Compound; System; Method; Remark; Result
amorphous Si₃N₄ with 4.3 NH₂ and 4.3 NH per 100 Å² of surface; reaction N-H* + Ru(dmpd)2 → N-Ru(dmpd)* + Hdmpd (Ru(dmpd)2 = bis(2,4-dimethylpentadienyl)ruthenium), surface cell area 1.16 nm²; r2SCAN+rVV10; "not checked against measurements; its edge-sharing tetrahedra may be unusually reactive; one patch of a glass that a learned potential made; the slab has a lower form"; E(separated products) − E(separated reactants), with the surface annealed 0.68 eV
amorphous MoO₃ with 4.1 × 10¹⁴ OH/cm² (model of Mo native oxide); "reaction O-[C5H5N]* + MoO2Cl2 → O-MoOCl2(O[C5H5N])* at a full inhibitor layer of pyridine (bound by pyridine → C5H4N* + H*; 2.0 per nm²), less one molecule per cell,, surface cell area 1.46 nm²"; HSE06-D3(BJ)//r2SCAN+rVV10; "not checked against measurements; one patch of a glass that a learned potential made"; final-state energy with products adsorbed, relative to reactants at infinite separation 0.15 eV
Si(100)-(2×1), with one OH and one H on each dimer, and every OH on the same side of the row; reaction Si-H* + Ru(tmm)(CO)3 → Si-Ru(CO)3(tmm·H)* (Ru(tmm)(CO)3 = tricarbonyl(trimethylenemethane)ruthenium), 1.18 nm² cell; rev-vdW-DF2//r2SCAN+rVV10; not checked against measurements; final-state energy with products adsorbed, relative to reactants at infinite separation -0.65 eV
Ru (0001), bare; reaction Co(CO)3(NO) → Co(CO)3* + NO*, surface cell area 1.01 nm²; optB88-vdW//r2SCAN+rVV10; not checked against measurements; final-state energy with products adsorbed, relative to reactants at infinite separation -3.47 eV
W (110), bare; "reaction MoF6 → MoF5* + F* at a full inhibitor layer of aniline (bound by aniline → C6H6N* + ½ H2; 2.7 per nm²), surface cell area 1.48 nm²"; optB88-vdW//r2SCAN+rVV10; not checked against measurements; final-state energy with products adsorbed, relative to reactants at infinite separation -2.20 eV
bare (100) face of TiC; reaction Mo(CO)6 → Mo(CO)5* + CO*, surface cell area 1.21 nm²; r2SCAN+rVV10; not checked against measurements; ΔE, separated reactants → adsorbed products, annealed surface -1.77 eV
bare Si-Co-Si-terminated CoSi₂(111) surface; "reaction [C6H5N]H* + HfCl4 → [C6H5N]HfCl3* + HCl at a full inhibitor layer of aniline (bound by aniline → C6H6N* + H*; 3.6 per nm²), surface cell area 1.10 nm²"; optB88-vdW//r2SCAN+rVV10; "not checked against measurements; other bonds change too"; reaction energy including product desorption, relative to the separated reactants 0.55 eV
OH-terminated amorphous Al₂O₃ (7.2 OH nm⁻²); reaction O-H* + SiHCl3 → O-SiCl3* + H2, surface cell area 1.11 nm²; r2SCAN+rVV10; "not checked against measurements; one patch of a glass that a learned potential made; other bonds change too; the slab has a lower form"; final-state energy with products adsorbed, relative to reactants at infinite separation -1.37 eV
amorphous Si₂N₂O functionalized with NH₂ at 1.7/nm², OH at 3.4/nm² and NH at 3.4/nm²; reaction N-H* + Ru(PhEt)(Et-chd) → N-Ru(PhEt)(Et-chd·H)* (Ru(PhEt)(Et-chd) = (1-ethyl-1,4-cyclohexadiene)(ethylbenzene)ruthenium), surface cell area 1.18 nm²; r2SCAN+rVV10; "not checked against measurements; its edge-sharing tetrahedra may be unusually reactive; one patch of a glass that a learned potential made; the slab has a lower form"; final-state energy with products adsorbed, relative to reactants at infinite separation 0.26 eV
Ge(100)-(2×1), with one H on each dimer atom; reaction Ge-H* + aniline → Ge-NHPh* + H2, 1.28 nm² cell; optB88-vdW//r2SCAN+rVV10; not checked against measurements; "final-state energy with products adsorbed, relative to reactants at infinite separation -0.24 eV; reaction energy including product desorption, relative to the separated reactants -0.16 eV; E_des of the gaseous product 0.08 eV"
bare Co(0001); "reaction [C4H10O3P]* + Ru(tmm)(CO)3 → [C4H10O3P]Ru(tmm)(CO)2* + CO (Ru(tmm)(CO)3 = tricarbonyl(trimethylenemethane)ruthenium) at a full inhibitor layer of butylphosphonic acid (bound by BuPO3H2 → PC4H10O3* + ½ H2; 5.4 per nm²), less one molecule per cell,, 1.47 nm² cell"; optB88-vdW//r2SCAN+rVV10; "not checked against measurements; a spectator ligand has slipped on or left its metal; other bonds change too"; final-state energy with products adsorbed, relative to reactants at infinite separation 0.81 eV
amorphous HfO2 with 6.7 OH per nm²; "reaction O-[C8H11O2Si]* + HfCp(NMe2)3 → O-Hf(C5H5)(NMe2)2* + [C8H11O2Si]NMe2* (HfCp(NMe2)3 = (cyclopentadienyl)tris(dimethylamido)hafnium) at a full inhibitor layer of trimethoxy(phenyl)silane (bound by SiPh(OMe)3 + H* → SiC8H11O2* + CH4O; 2.5 per nm²), less one molecule per cell,, 1.19 nm² cell"; HSE06-D3(BJ)//r2SCAN+rVV10; "not checked against measurements; a spectator ligand has slipped on or left its metal; one patch of a glass that a learned potential made; other bonds change too; the reference layer relaxed to a lower form"; final-state energy with products adsorbed, relative to reactants at infinite separation 0.82 eV
bare (100) face of TiN; "reaction [CH3O]* + Ru(tmm)(CO)3 → [CH3O]Ru(tmm)(CO)2* + CO (Ru(tmm)(CO)3 = tricarbonyl(trimethylenemethane)ruthenium) at a full inhibitor layer of trimethoxy(phenyl)silane (bound by SiPh(OMe)3 → SiC8H11O2* + CH3O*; 1.1 per nm²), surface cell area 1.78 nm²"; rev-vdW-DF2//r2SCAN+rVV10; not checked against measurements; "final-state energy with products adsorbed, relative to reactants at infinite separation 0.26 eV; reaction energy including product desorption, relative to the separated reactants 0.85 eV"
hydroxylated (0001) surface of hexagonal La₂O₃ with 10.0 OH groups per nm²; reaction O-H* + Ru(dmbd)(CO)3 → O-Ru(CO)3(dmbd·H)* (Ru(dmbd)(CO)3 = tricarbonyl(2,3-dimethylbutadiene)ruthenium), surface cell area 1.20 nm²; HSE06-D3(BJ)//r2SCAN+rVV10; "not checked against measurements; other bonds change too; the slab has a lower form; the surface has many forms, and lower ones may exist"; final-state energy with products adsorbed, relative to reactants at infinite separation 0.35 eV
OH-terminated amorphous SiO₂ (4.1 OH nm⁻²); "reaction C6H15Si* + H2O → C6H16OSi + H* at a full inhibitor layer of butyl(dimethylamino)dimethylsilane (bound by SiMe2(nBu)(NMe2) + H* → SiC6H15* + C2H7N; 2.1 per nm²), surface cell area 1.45 nm²"; HSE06-D3(BJ)//r2SCAN+rVV10; "r2SCAN+rVV10 missed its lab check on layers' densities and losses; one patch of a glass that a learned potential made; the slab has a lower form"; "final-state energy with products adsorbed, relative to reactants at infinite separation -0.20 eV; reaction energy including product desorption, relative to the separated reactants 0.98 eV; E_des of the gaseous product 1.18 eV"
bare Cu(111); "reaction SiC4H11* → C4H9* + SiH* + H* at a full inhibitor layer of butylsilane (bound by SiH3(nBu) → SiC4H11* + ½ H2; 6.1 per nm²), 1.48 nm² cell"; rev-vdW-DF2//r2SCAN+rVV10; "r2SCAN+rVV10 missed its lab check on layers' densities and losses; other bonds change too; the products may lie far above their lowest places"; ΔEr (products adsorbed on the surface) 1.49 eV
Si0.5Ge0.5(100)-(2×1), with one H on each dimer atom; reaction Si-H* + SiCl4 → Si-Cl* + SiHCl3, 1.22 nm² cell; HSE06-D3(BJ)//r2SCAN+rVV10; "not checked against measurements; one random arrangement of the alloy"; "final-state energy with products adsorbed, relative to reactants at infinite separation -0.59 eV; reaction energy including product desorption, relative to the separated reactants -0.15 eV; E_des of the gaseous product 0.45 eV"
hydroxylated rutile SnO₂(110) (4.7 terminal and 4.7 bridging OH per nm²); "reaction O-[C3H9Si]* + HfCl4 → O-HfCl3* + [C3H9Si]Cl at a full inhibitor layer of (dimethylamino)trimethylsilane (bound by SiMe3(NMe2) + H* → SiC3H9* + C2H7N; 2.3 per nm²), less one molecule per cell,, surface cell area 1.29 nm²"; rev-vdW-DF2//r2SCAN+rVV10; "not checked against measurements; sensitive to the slab's thickness"; "final-state energy with products adsorbed, relative to reactants at infinite separation -0.52 eV; reaction energy including product desorption, relative to the separated reactants -0.34 eV"
Mo(110), with half a layer of O in threefold hollows (2×1); "reaction [C4H9S]* + HfCl4 → Cl* + [C4H9S]HfCl3 at a full inhibitor layer of butanethiol (bound by BuSH → C4H9S* + ½ H2; 5.0 per nm²), 1.82 nm² cell"; rev-vdW-DF2//r2SCAN+rVV10; not checked against measurements; reaction energy including product desorption, relative to the separated reactants 1.02 eV
Cu2O(100) with 5.6 bridging OH per nm² (a model of copper's native oxide), carrying the product of Ru(cymene)(chd) → C16H21Ru* + H* (by C-H scission, and then H2O leaves to the gas, taking the surface's OH with it); reaction Ru(cymene)(C6H7)* + H2 → RuH(C6H7)(cymene·H)*, 1.43 nm² cell; optB88-vdW//r2SCAN+rVV10; "not checked against measurements; the precursor's own reaction is doubtful"; final-state energy with products adsorbed, relative to reactants at infinite separation 0.98 eV
(0001)-oriented wurtzite ZnO with a hydroxyl-terminated surface carrying 5.6 bridged OH groups/nm²; "reaction O-[C3H9Si]* + Hf(NMe2)4 → O-Hf(NMe2)3* + [C3H9Si]NMe2 (Hf(NMe2)4 = tetrakis(dimethylamido)hafnium) at a full inhibitor layer of (dimethylamino)trimethylsilane (bound by SiMe3(NMe2) + H* → SiC3H9* + C2H7N; 2.8 per nm²), less one molecule per cell,, surface cell area 1.44 nm²"; r2SCAN+rVV10; "not checked against measurements; the polar slab has an unscreened field"; "final-state energy with products adsorbed, relative to reactants at infinite separation -0.70 eV; reaction energy including product desorption, relative to the separated reactants -1.28 eV"
bare C54-TiSi₂(001) slab; "reaction C4H7O* + H2O → butanal + OH* at a full inhibitor layer of butanal (bound by butanal → C4H7O* + H*; 3.8 per nm²), surface cell area 1.57 nm²"; r2SCAN+rVV10; "this method missed its lab check on layers' densities and losses; the slab has a lower form"; "final-state energy with products adsorbed, relative to reactants at infinite separation -1.00 eV; reaction energy including product desorption, relative to the separated reactants 0.36 eV; E_des of the gaseous product 1.36 eV"
bare cubic TaN(100), distorted; "reaction MoO2(acac)2 → C10H13MoO6* + H* (by C-H scission, on the surface's metal atoms; MoO2(acac)2 = bis(acetylacetonato)dioxomolybdenum), 1.54 nm² cell"; r2SCAN+rVV10; "not checked against measurements; a structure isn't fully relaxed; its electronic state is in doubt; other bonds change too; the ideal slab's distortion is peculiar to this cell"; final-state energy with products adsorbed, relative to reactants at infinite separation -8.09 eV